Compound, Symmetry, Case, Method, Remark, Calculated VBM–CBM gap [eV], experiment
Rb2SrCdP2, P-4m2, -, DFT-HSE06, -, 1.41, -
monoclinic In2PAs, Pm, -, DFT-HSE06, -, 0.90, -
AsP3, R3m, -2.25% biaxial strain in the (0001) plane, HSE06+D3(BJ), -, 0.47, -
tetragonal CaInAlSe4, I-4, -1% isotropic strain within the (100) plane, OFR2, -, 2.65, -
rhombohedral ZnInF6, R-3, uniaxial strain ∥ [0001]: +1.2%, DFT-r2SCAN, -, 0.00, -
triclinic Lu3CuO6, P-1, uniaxial strain ∥ [010]: -3%, DFT-HSE06, -, 1.64, -
tetragonal MnPt3Ni4, P4/mmm, -1% isotropic strain within the (001) plane, HSE12s, not the ground state, 0.00, -
triclinic C15H10O2, P-1, under an applied pressure of 1.5 GPa, HSE06+D3, -, 2.41, -
rhombohedral MgHg4S2Se3, R3m, "(0001) biaxial strain, ε_∥ = -2.25%, ε_⊥ = 0", DFT-HSE06, -, 0.40, -
Mg2SiO4, P-3m1, -1.6% biaxial strain in the (0001) plane, DFT-HSE06, -, 6.83, "unstrained Mg2SiO4 (forsterite, Pnma): band gap 8.7 eV (300 K, normal-incidence specular reflectance)"
monoclinic ZrGa2F8, C2/m, -, DFT-HSE06, -, 5.34, -
orthorhombic CaLuSi2, Amm2, -, DFT-PBEsol, -, 0.00, -